HfO₂(001) (monoclinic, clean surface), Cl atom (bonded to Al, and to Hf of the surface) of intact adsorbed AlMe2Cl, coverage 0.95 per nm² | r2SCAN ΔSCF on r2SCAN+rVV10 geometries (remark: not checked against measurements; the surface is metastable, as it has a lower form; a bond of the surface opens) | gas-phase-referenced Cl 2p3/2 CLS (Me2AlCl, Cl bonded to Al) -0.34 eV | initial-state part of the Cl 2p3/2 shift (relative to Cl bonded to Al in gaseous AlMe2Cl) 1.17 eV | final-state (screening) part of the Cl 2p3/2 shift (relative to Cl bonded to Al in gaseous AlMe2Cl) -1.51 eV
H₃O⁺-assisted cleavage of the Si-O bond in the HSQ model cluster SiH(OH)₂-OSiH₃ by aqueous HF, 3 further explicit waters, etchant at 1 mol/L, its parts already together, associative path | ωB97M-V/SMD//B3LYP-D4 (remark: this method missed its lab check) | relative Gibbs energy of the pre-reactive complex (25 °C, separated reactants as zero) 23.0 kJ mol⁻¹
the reaction RuH2(PF3)2* → RuH(PF3)2* + H* on Al/Ru-terminated RuAl(110) | optB88-vdW//rev-vdW-DF2 (remark: this method puts whole depositions too far uphill; a bond is so stretched that an adsorbate may be little more than its pieces; a ligand is bound by another atom than usual) | reaction energy for separately adsorbed reactants and products 0.01 eV
amorphous indium-zinc oxide (1:3 In:Zn), Zn atom (bonded to 5 O; 2.90 Å from the defect) at an O vacancy (charge +2; the missing O was bonded to 4 Zn; nearest metals Zn at 1.9 Å, Zn at 2.1 Å, Zn at 2.4 Å, Zn at 2.9 Å and Zn at 2.9 Å) | r²SCAN (remark: not checked against measurements; a learned potential made the glass; without the cell's charged background, about 0.2 eV higher per unit of positive charge; with the core hole its sign may differ) | initial-state Zn 1s binding energy relative to the average for zinc in the defect-free film -0.42 eV | initial-state ΔBE(Zn 1s) vs. the same atom without the defect -0.36 eV
gaseous GaMe(OiPr), name: isopropoxo(methyl)gallium | binary-encounter-Bethe (BEB) theory on G0W0 levels//ωB97X-D3(BJ) (remark: not checked against measurements) | rate coefficient for ionization by electron impact (Maxwell–Boltzmann distribution, k_BT_e = 2 eV) 5.8e-16 m³/s | rate coefficient for ionization by electron impact (Maxwell–Boltzmann distribution, k_BT_e = 3 eV) 3.9e-15 m³/s | rate coefficient for ionization by electron impact (Maxwell–Boltzmann distribution, k_BT_e = 5 eV) 2.4e-14 m³/s | rate coefficient for ionization by electron impact (Maxwell–Boltzmann distribution, k_BT_e = 10 eV) 1.2e-13 m³/s
gaseous RuO(OH), name: hydroxooxoruthenium | G0W0@ωB97X-D3(BJ)//ωB97X-D3(BJ) (remark: not checked against measurements; a ground state's spin is unsure) | binding energy of the occupied level numbered 7 from the HOMO, degenerate sets counted once 14.3 eV | binding energy of the occupied level numbered 8 from the HOMO, degenerate sets counted once 18.2 eV | binding energy of the occupied level numbered 9 from the HOMO, degenerate sets counted once 28.8 eV | binding energy of the occupied level numbered 10 from the HOMO, degenerate sets counted once 30.9 eV
amorphous indium tin zinc oxide (In:Sn:Zn = 4:1:1 in atomic ratio) with interstitial hydrogen, 150-atom sample no. 6, Fermi level at the conduction band minimum, against ½H2 | HSE06 (relaxed in HSE06) (remark: a learned potential made the glass; not checked against measurements) | site-minimum formation energy, charge +1 -1.59 eV | formation energy E_f at the most favorable site for charge -1, with the -1 state restricted to the hydride 1.38 eV | ΔEf of OH adjacent to two trapped electrons at its lowest-energy site (q = -1) 0.34 eV
reaction AlH2(Me-amd)* → AlH(Me-amd)* + H* on Al/Cu-terminated η2-CuAl(001) (axes b < c < a), Me-amd: N,N'-dimethylacetamidinate | harmonic transition-state theory on r2SCAN+rVV10//rev-vdW-DF2 (remark: the same calculation in rev-vdW-DF2 missed its lab check on barriers; the barrier may be too low, as DFT didn't follow the whole path) | log10(kf/s⁻¹) at 200 °C 7.7 | log10(kf/s⁻¹) at 300 °C 8.6 | log10(kf/s⁻¹) at 400 °C 9.3 | log10 of the reverse rate constant in s⁻¹ at 300 °C, per site at unit coverages 7.2 | base-10 logarithm of the reactive sticking coefficient at 300 °C 0.0
InP (space group F-43m), Cu on In's site at the perfect screw dislocation, Burgers vector 1/2⟨110⟩, line along ⟨110⟩, core structure: glide set, reconstructed with a double period, one defect per 16.7 Å of line | r²SCAN (remark: this method missed its lab check in Si) | dislocation binding energy with the Fermi level at the middle of the band gap, positive if attractive, defect charge -2 in the bulk and 0 at the dislocation core 1.30 eV | Eb to the dislocation (q = 0, Eb > 0 attractive) 1.62 eV | Eb to the dislocation (q = -2, Eb > 0 attractive) 0.23 eV
gaseous PtH2, name: platinum dihydride | binary-encounter-Bethe (BEB) theory on G0W0 levels//ωB97X-D3(BJ) (remark: not checked against measurements) | rate coefficient for ionization by electron impact (Maxwell–Boltzmann distribution, k_BT_e = 2 eV) 4.5e-16 m³/s | rate coefficient for ionization by electron impact (Maxwell–Boltzmann distribution, k_BT_e = 3 eV) 3.1e-15 m³/s | rate coefficient for ionization by electron impact (Maxwell–Boltzmann distribution, k_BT_e = 5 eV) 1.7e-14 m³/s | rate coefficient for ionization by electron impact (Maxwell–Boltzmann distribution, k_BT_e = 10 eV) 7.2e-14 m³/s
CuAu-ordered GaAlAs2 (space group P-4m2), Sr on Al's site, an ordered alloy | DD-RSH-CAM (remark: a lower state may be missing; a charge may not be stable; this method missed its lab check) | transition level ε(1+/0) measured from the VBM 0.02 eV | transition level ε(1+/0) measured down from the CBM 1.99 eV
short-circuited Mo(110)/ZrO₂(001)/Mo(110) capacitor with a polar Pca2_1 film, 8 cation planes thick, bcc Mo strained to fit the film, abrupt single-domain model, polarization counted from cubic fluorite, with 1/2 F added for each outermost cation at its top interface, polarized toward the top interface | LDA on r2SCAN+rVV10 geometries (remark: not checked against measurements) | ΔΦBn (top interface, vs. stoichiometric interface) 0.16 eV